| Crystal | Space group | Case | Theory | Remark | Substitution energy [eV] |
|---|---|---|---|---|---|
| Ir$_3$InB | R$\bar{3}$m, No. 166 | Tl$_\text{In}$ defect, 1 in every 7 substituted | r2SCAN+SOC | doubtful: it includes the strain energy of another functional's geometry | 1.52 |
| Cu3Au-type PdCu$_3$ | - | Nb$_\text{Cu}$ defect, 1 in every 24 substituted | N12 | doubtful: it includes the strain energy of another functional's geometry | 0.19 |
| pseudolyonsite (copper(II) orthovanadate) | - | W$_\text{V}$ defect, 1 in every 4 substituted | r2SCAN | not the ground state; doubtful | 0.78 |
| Ba$_4$Sn$_3$O$_{10}$ | I4/mmm, No. 139 | Pb$_\text{Sn}$ defect (site 2 of 2), 1 in every 6 substituted | HSE06 | - | 2.98 |
| Sc$_4$As$_3$Se | Cmmm, No. 65 | Te$_\text{Se}$ defect, 1 in every 4 substituted | PET-OMat-S (machine-learned potential) | - | 1.15 |
| Sr$_2$HfSnO$_6$ | P2$_1$/c, No. 14 | Nb$_\text{Hf}$ defect, 1 in every 4 substituted | r2SCAN | doubtful | 3.45 |
| ordered CuIn$_{0.5}$Al$_{0.5}$S$_2$ | I$\bar{4}$2m, No. 121 | Pb$_\text{Cu}$ defect, 1 in every 8 substituted | WC | doubtful: it includes the strain energy of another functional's geometry | 1.92 |
| ScGe2 | C2/c | Al substituting for Ge (site 2 of 3), 1 in 32 | PBEsol | - | 0.19 |
| chalcopyrite cadmium germanium diarsenide | - | Ga$_\text{Cd}$ defect, 1 in every 8 substituted | HSE06 | - | 0.55 |
| Ag$_6$Mo$_2$O$_7$F$_3$Cl | P3m1, No. 156 | N$_\text{O}$ defect (site 2 of 3), 1 in every 14 substituted | PBEsol | - | 3.70 |
| Sc6InGa | P4/mmm | Li substituting for Ga, 1 in 4 | r2SCAN | - | 2.25 |
| MgCu$_2$SnSe$_4$ | Pmn2$_1$, No. 31 | Cd$_\text{Cu}$ defect, 1 in every 8 substituted | r2SCAN+SOC | doubtful: it includes the strain energy of another functional's geometry | 0.00 |
| ordered SnS$_{1.25}$Se$_{0.25}$Te$_{0.5}$ | Pm, No. 6 | Cl$_\text{S}$ defect (site 5 of 5), 1 in every 10 substituted | PET-MAD-S 1.6 (machine-learned potential) | doubtful: it includes the strain energy of another functional's geometry | -0.48 |
| 211 MAX phase Ti$_2$AlC | - | Ir$_\text{Al}$ defect, 1 in every 8 substituted | PBEsol | - | 0.72 |
| C54 titanium disilicide | - | Ce$_\text{Ti}$ defect, 1 in every 12 substituted | PBEsol | - | 3.28 |
| Pb6CdTe7 | I4/mmm | Ag substituting for Pb (site 2 of 3), 1 in 12 | r2SCAN | - | 1.60 |